Computed values

dissociation step *CH3C → *CH3 + *C on the Si-terminated (111) facet of NiSi2
functional: harmonic transition-state theory on rev-vdW-DF2
remark: this method missed its lab check on barriers; a stray imaginary mode, so a lower structure may lie near
log10 of the forward rate constant in s⁻¹ (200 °C): -8.9
log10 of the forward rate constant in s⁻¹ (300 °C): -4.9
log10 of the forward rate constant in s⁻¹ (400 °C): -2.1
log10 of the backward rate constant in s⁻¹ (300 °C, per site at unit coverages): -2.1

amorphous hydrogenated silicon-rich nitride (SiN:H) with 13 atomic percent hydrogen (simulation cell Si52N56H16), reaction Si-N + H2 → Si-H + H-N of one molecule with one Si-N bond, product of attack at the Si of one SiN4 unit, on a typical 1.75 Å bond whose leaving N was shared by 3 Si at 125° and 127° to it
functional: r2SCAN+rVV10
remark: the glass is a bond-switching model
distance from the attacked Si to the leaving N: 2.93 Å
distance from the attacked Si to the molecule's attacking H: 1.47 Å
distance from the molecule's attacking H to the transferred H: 3.17 Å
distance from the leaving N to the transferred H: 1.02 Å

Zr-substituted perovskite SrTiO3 (1 Zr on Ti sites per 4 formula units), stress-free, space group P1, pseudocubic axes a ≤ b ≤ c
functional: DFT (PBEsol)
remark: the same calculation in PBEsol on the r2SCAN+rVV10 structure missed its lab check
optical permittivity along a: 5.62
optical permittivity along b: 5.62
optical permittivity along c: 5.46

Ru(0001) slab with an ordered (2×2) overlayer of O adatoms in threefold hcp positions (¼ monolayer), C atom (bonded to H and 2 C) of intact adsorbed acetylacetone (enol), coverage 0.99 × 10¹⁴ cm⁻²
functional: RPBE ΔSCF on r2SCAN+rVV10 geometries
remark: not checked against measurements
core-level C 1s binding-energy shift (relative to C bonded to H and 2 C in gaseous Hacac, after adding the adsorbate-free surface's work function): -0.76 eV

zinc-blende GaP (space group F-43m), Ru on Ga's site, net spin 2 μB at charge -1 and 3 μB at charge -2
functional: DD-r2SCAN
remark: the spin is unsure; such barriers missed their lab check, and real ones can be far lower
classical capture barrier from the configuration-coordinate curves (electron capture at charge -1): 0.19 eV
Marcus capture barrier (electron capture at charge -1): 0.16 eV

clean W(110) surface, reaction [C5H7O2]* + MoOF4 → F* + [C5H7O2]MoOF3* at a full inhibitor layer of acetylacetone (enol) (bound by Hacac → C5H7O2* + ½ H2; 2.7 per nm²), 1.48 nm² surface unit cell
functional: r2SCAN+rVV10
remark: an unconfirmed saddle
Bader charge of the reacting W atom at the transition state: 0.30 e
Bader charge of the reacting O atom at the transition state: -1.15 e
Bader charge of the reacting Mo atom at the transition state: 2.60 e
Bader charge of the reacting F atom at the transition state: -0.76 e

3-layer stack of GaSe in AbbA CaaC AbbA stacking, atomic planes listed from the bottom, A/B/C for anions and a/b/c for cations
functional: r2SCAN+rVV10
spacing between the facing atomic planes of layers 1 and 2 (from the bottom): 3.307 Å
spacing between the facing atomic planes of layers 2 and 3 (from the bottom): 3.307 Å

Ta(NH2)(HF)F* decomposition to Ta(NH2)F* and HF* over the N-terminated (10-11) facet of epsilon-TaN
functional: harmonic transition-state theory on rev-vdW-DF2
remark: this method missed its lab check on barriers; freeing the products takes more than this barrier; a reactant or product has no intact minimum
log10 of the forward rate constant in s⁻¹ (200 °C): 12.0
log10 of the forward rate constant in s⁻¹ (300 °C): 12.2
log10 of the forward rate constant in s⁻¹ (400 °C): 12.3

a-SiO2 (4.1 OH/nm²), C atom (in a molecule with no bond to the surface; bonded to 4 C) of intact adsorbed tBuCOOH, coverage 0.69 × 10¹⁴ cm⁻²
functional: PBEsol ΔSCF on r2SCAN+rVV10 geometries
remark: not checked against measurements; one small patch, and a learned potential made the glass; the surface is metastable, as it has a lower form
core-level C 1s binding-energy shift (relative to C bonded to 4 C in gaseous tBuCOOH): -0.39 eV

YCuPb (space group P6_3mc, No. 186), r2SCAN-optimized geometry
functional: PBEsol + Boltzmann transport with a constant relaxation time
remark: the same calculation in r2SCAN missed its lab check on Hall coefficients for a constant mean free path; the mean Hall coefficient's sign depends on the scattering that is assumed; so anisotropic that a polycrystal's value can lie far from the mean
ordinary weak-field Hall coefficient at 295 K (negative if electron-like) (field along a): 23.7 ×10⁻¹⁰ m³/C
ordinary weak-field Hall coefficient at 295 K (negative if electron-like) (field along c): 48.6 ×10⁻¹⁰ m³/C
ordinary weak-field Hall coefficient at 295 K (negative if electron-like) (averaged over directions): 32.0 ×10⁻¹⁰ m³/C

the reaction Ir(acac)3* + O* → Ir(acac)2* + CH3C(O)2CHC(CH3)O* on Ir(211), acac: acetylacetonate
functional: RPBE//rev-vdW-DF2
remark: this method puts whole depositions too far uphill
reaction energy (each species adsorbed separately): -1.14 eV

gaseous Zn(allyl), name: (allyl)zinc
functional: ωB97X-D3(BJ)
shortest Zn-C distance (center to ligand): 2.077 Å
longest Zn-C distance (center to ligand): 3.762 Å

Si–N scission by H3PO4(aq) at Si(NH2)2-NH in cyclo-Si(NH2)2NH(SiH2NH) (Si3N4 cluster model), 3 additional explicit water molecules, 1 M etchant, associative mechanism
functional: ωB97M-V/SMD//B3LYP-D4
remark: this method missed its lab check
electronic energy of the reactant complex relative to the separated reactants: -71.0 kJ/mol
electronic energy of the first transition state relative to the separated reactants (Si-O forms): -64.4 kJ/mol
electronic energy of the first intermediate relative to the separated reactants (adduct): -116.9 kJ/mol
electronic energy of the second transition state relative to the separated reactants (2 H transfers): -103.4 kJ/mol
electronic energy of the second intermediate relative to the separated reactants (adduct): -177.2 kJ/mol
electronic energy of the third transition state relative to the separated reactants (Si-N breaks): -166.2 kJ/mol

gaseous AlMe3(C2H4), name: (ethylene)trimethylaluminium
functional: ωB97X-D3(BJ)
Hirshfeld charge on the Al atom: 0.46 e
Hirshfeld charge on each methyl ligand: -0.23 e
Hirshfeld charge on the ethylene ligand: 0.21 e

CHF3 on hydroxylated bixbyite Y2O3(111) with 3.1 bridging OH per nm², molecular adsorption, coverage 0.52 nm⁻²
functional: HSE06-D3//r2SCAN+rVV10
remark: not checked against measurements
adsorption energy (negative if bound): -0.52 eV

CH2NH2 dissociation into CH2 and NH2 on the Si-terminated (011) surface of MnP-type RhSi (lattice axes b < a < c)
functional: r2SCAN+rVV10//rev-vdW-DF2
remark: the same calculation in rev-vdW-DF2 missed its lab check
activation barrier from the adsorbed reactant: 0.90 eV

SiO2 on Si3N4, Si atom (bonded to 1 H at 1.47 Å and 3 N at 1.71 to 1.76 Å; 2.0 Å into the amorphous Si3N4 from the interface) in a stack
functional: HSE06 ΔSCF
remark: atoms' shifts narrowly missed their lab check; one small model of the interface; the frozen core made Si's shifts 12% too large in test molecules
core-level Si 2p binding-energy shift (relative to the mean line inside the amorphous Si3N4): -0.16 eV

the gas-phase reaction Ru(Me-amd)2(CO)2 → RuH(Me-amd)(CO)2 + CH3NC(CH3)NCH2, Me-amd: N,N'-dimethylacetamidinate
functional: RPBE//PBE0-D3(BJ)
remark: not checked against measurements
reaction enthalpy at 298 K: 120.4 kJ/mol

clean NiAl(110) surface, surface Ni atom (bonded to 6 Al and 4 Ni, and to Si of the adsorbate; 0.1 Å below the adsorbate-free surface's top heavy atom) beside reacted SiHCl3 (split into Cl2HSi (on Ni) and Cl (on Al and Ni)), coverage 1.08 × 10¹⁴ cm⁻²
functional: RPBE ΔSCF on r2SCAN+rVV10 geometries
remark: its lab check passed, but had no case like this; other products may be lower
core-level Ni 2p3/2 binding energy (from the Fermi level, calibrated to one measured line): 853.49 eV
core-level Ni 2p3/2 binding-energy shift (relative to the substrate's own line): 0.62 eV

NbN (space group P-6m2), Al migration by the vacancy mechanism, on N's site, paired with a vacancy of N
functional: PBEsol on r2SCAN geometries
remark: the same calculation in r2SCAN missed its lab check; an upper bound
activation energy of diffusion at a fixed vacancy concentration: 2.62 eV

a-HfO2 (6.7 OH/nm²), (cyclopentadienyl)tris(dimethylamido)hafnium adsorbed on a full inhibitor layer of butyl(dimethylamino)dimethylsilane (bound by SiMe2(nBu)(NMe2) + H* → SiC6H15* + C2H7N; 2.5 per nm²), less one molecule per cell,, 10 Pa gas pressure, 1.19 nm² cell
functional: transition-state theory on optB88-vdW//r2SCAN+rVV10
remark: not checked against measurements; one patch of a glass that a learned potential made; with estimated vibrations
log10 of the equilibrium fractional coverage by the intact molecule, ignoring reactions (250 °C): -4.2

L12 PdCu3, r2SCAN-optimized geometry
functional: r2SCAN with spin–orbit coupling + Boltzmann transport with a constant mean free path
remark: not checked against measurements
transverse orbital magnetoresistance Δρ/ρ (averaged over three axes, with field times mean free path at 100 T nm): 1.1 %
transverse orbital magnetoresistance Δρ/ρ (averaged over three axes, with field times mean free path at 1000 T nm): 17 %
longitudinal orbital magnetoresistance Δρ/ρ (averaged over three axes, with field times mean free path at 100 T nm): 0.21 %
longitudinal orbital magnetoresistance Δρ/ρ (averaged over three axes, with field times mean free path at 1000 T nm): 4.1 %

adsorbed SiH3F on Si–Ti-terminated C54-TiSi2(131) (lattice constants ordered a < b < c)
functional: r2SCAN+rVV10//rev-vdW-DF2
remark: the same calculation in rev-vdW-DF2 missed its lab check
adsorption energy (negative if bound): -1.41 eV
formation energy (against HF(g), SiH4(g) and H2(g)): -2.57 eV

gas-phase reaction CuEt → CuH + C2H4
functional: PBE0-D3(BJ)
magnitude of the transition state's imaginary frequency: 1146 cm-1
C-H distance in the transition state (breaking bond): 1.581 Å
Cu-C distance in the transition state (breaking bond): 1.951 Å
Cu-H distance in the transition state (forming bond): 1.603 Å

polar orthorhombic (Pca21) HfO2 with Si on 6.25% of the cation sites, with the dopants filling adjacent cation planes in turn, normal to the polar phase's c axis, stress-free, Hf30Si2O64 cell
functional: r2SCAN+rVV10
effective coordination number of Si: 5.0
mean bond length of Si: 1.739 Å
effective coordination number of Hf: 6.5
mean bond length of Hf: 2.120 Å
effective coordination number of O: 3.1
mean bond length of O: 2.076 Å

transition state of the gas-phase reaction HfCp2Cl2 + HOSiH2OSiH2OH → Hf(OSiH2OSiH2OH)Cp2Cl + HCl, singlet path; path: proton relay through the neighboring OH; second reactant: a molecular model of a pair of neighbouring silanols; surface modeled: silica
functional: ωB97X-D3(BJ)
Hf-O distance (forming bond): 2.11 Å
Hf-O Mayer bond order (forming bond): 0.53
H-Cl distance (forming bond): 1.71 Å
H-Cl Mayer bond order (forming bond): 0.39
H-O distance (forming bond): 1.27 Å
H-O Mayer bond order (forming bond): 0.47

Ge on Te's site in free-standing monolayer 2H-MoTe2
functional: hybrid DFT (HSE06)
most stable charge with Fermi level in mid gap: 0.00 e
highest stable charge: 0.00 e
lowest stable charge: -1 e

CO2 on the Si-terminated (10-12) surface of TaSi2
functional: detailed balance with unit sticking on rev-vdW-DF2
remark: this method missed its lab check on binding energies; the surface itself rearranges; some starts fell apart, so it may be short-lived
log10 of the desorption rate constant in s⁻¹ (200 °C): 9.9
log10 of the desorption rate constant in s⁻¹ (300 °C): 11.1
log10 of the desorption rate constant in s⁻¹ (400 °C): 11.9

a parallel bilayer of WS2 sliding from AbA BcB to AbA CaC stacking, at -4% biaxial strain, sites lettered from the bottom, anions in capitals
functional: optB86b-vdW
remark: not checked against measurements
lattice constant (fixed at the lone layer's with this strain): 3.042 Å
change in the electrostatic potential step (vacuum above minus below): 85.7 mV
switchable 2D polarization (half the magnitude of the change in the vertical dipole per area): 0.379 pC/m
2D elastic constant C11 of one layer: 204.3 N/m
2D elastic constant C12 of one layer: 40.7 N/m

elementary step cyclo[C(CC)CHCHCHCHCH]* → cyclo[C(CC)CCHCHCHCH]* + H* on the Mo(111) surface
functional: RPBE//rev-vdW-DF2
activation barrier from the adsorbed reactant: 0.74 eV

SiC (space group P6_3mc, No. 186), 4H, (10-10)[0001] shear, all other stress components relaxed
functional: RPBE
true shear stress (at 1.4% shear strain): 2.18 GPa
true shear stress (at 3.5% shear strain): 5.45 GPa
true shear stress (at 7% shear strain): 10.8 GPa
true shear stress (at 10.5% shear strain): 16.0 GPa
true shear stress (at 14% shear strain): 20.9 GPa
true shear stress (at 17.5% shear strain): 25.2 GPa

gaseous NbF4, at 10 Pa with 100 Pa N2 as the bath gas
functional: unimolecular rate theory on ωB97M(2)//PBE0-D3(BJ)
remark: the same calculation in ωB97M-V missed its lab check on main-group rates; a ground state's spin is unsure
log10 of an upper bound on the total one-step unimolecular decomposition rate in s⁻¹ (100 °C): -59.7
log10 of an upper bound on the total one-step unimolecular decomposition rate in s⁻¹ (200 °C): -43.5
log10 of an upper bound on the total one-step unimolecular decomposition rate in s⁻¹ (300 °C): -33.1
log10 of an upper bound on the total one-step unimolecular decomposition rate in s⁻¹ (400 °C): -25.9